Computed values

cubic Li3Tm in Fm-3m, No. 225 was studied in PBE (remark: 4f moments left out), where its net spin moment equals 0.00 Bohr magnetons per atom.